| Compound | Space group | System | Method | Remark | Result |
|---|---|---|---|---|---|
| β-Si3N4(0001) with 6.0 NH2 and 6.0 NH per nm² | - | etch step (*N)2(*NH)Si(SH) + HF(g) → (*N)2(*NH)SiF + H2S(g) (HF replacing SH), 1.50 nm² cell | rev-vdW-DF2//r2SCAN+rVV10 | not checked against measurements | adsorption energy of the pre-reaction complex (negative if exothermic) -0.69 eV |
| tetragonal ordered Ga0.5Al0.5Sb | P-4m2 | silver substituting for aluminum (Ag_Al), ordered alloy | r2SCAN+rVV10 with HSE06 band edges | a charge may not be stable; a further charge may be stable | max. stable charge state q 0.00 e |
| cubic AlSb | F-43m | oxygen substituting for antimony (O_Sb), BTE-RTA, T = 300 K, off-centre O with q = +1, n_def = 1 × 10^20 cm^-3, phonon–electron scattering omitted | r2SCAN + T-matrix and Boltzmann transport | this method missed its lab check on dopants that give free carriers; the defect's scattering is probably a little low | frequency up to which the spectral thermal conductivity integrates to 50% of κ_lat 0.84 THz; MFP at the 50% point of the phonon thermal conductivity accumulation function 440 nm |
| w-AlN | - | carbon-lithium pair (C_N–Li_Al), charge -2, spin 1/2, about C3v symmetry, nucleus: Li with 3 N at 1.99 to 2.00 Å and 1 C at 2.21 Å, part of the defect, 2.21 Å from the atom with the most spin | PBEsol on HSE06 geometries | - | a_iso(⁷Li) 7.54 MHz; anisotropic ⁷Li hyperfine constant b (A∥ = a + 2b) 3.99 MHz; C_Q(⁷Li) -0.24 MHz; spin density integrated over the atom's Voronoi cell 0.073 electrons |
| bilayer of GaSe-type GaInSe2 (Se-Ga-In-Se from the bottom) sliding from AbbA BaaB to AbbA CbbC stacking | - | stacking listed bottom to top, anions in uppercase | HSE06-D3(BJ) on r2SCAN+rVV10 geometries | not checked against measurements | change in the electrostatic potential step (top vacuum minus bottom vacuum) -6.7 mV; half the magnitude of the change in 2D out-of-plane polarization on switching 0.030 pC/m |
| GaAlAs2 in the P-4m2 structure with 6.25% substitution of Ga by Mg (6.8×10²⁰ cm⁻³) | - | ordered alloy, neutral dopants in a periodic supercell, undoped r2SCAN lattice parameters, without SOC | LAK on r2SCAN geometries | the same calculation in HSE06 missed its lab check | Drude optical mass parallel to c for the rigid valence bands of the undoped host with the same number of holes 0.498 m₀; hole optical effective mass perpendicular to c from the rigid bands of the pristine host at equal carrier density 0.499 m₀ |
| alpha-Al2O3 | R-3c | F on O's site next to Zn on Al's site, charge +1, spin 1/2, about C1 symmetry, nucleus: F with 2 Al at 1.89 to 1.96 Å, part of the defect, 2.72 Å from the atom with the most spin | PBEsol on HSE06 geometries | - | spin density integrated over the atom's Voronoi cell -0.002 electrons |
| amorphous In-Ga-Zn-O (In:Ga:Zn = 2:3:1) | - | O atom (neighbours Ga at 1.88 Å (which has 4 O), Zn at 2.09 Å (4 O), In at 2.21 Å (5 O), Ga at 2.23 Å (5 O); 2.1 Å from the defect) at an O vacancy (charge +2; the missing O was bonded to 1 In and 2 Ga; nearest metals In at 2.0 Å, Ga at 2.3 Å, Ga at 2.5 Å, Ga at 3.5 Å and Ga at 3.7 Å) | r2SCAN with a full core hole | such values missed their lab check; a learned potential made the glass; includes a lasting rearrangement of the glass | change in oxygen K-edge X-ray absorption onset energy from that of the same atom without the defect -0.64 eV; O K-edge NEXAFS centroid shift referenced to the same atom without the defect -0.47 eV |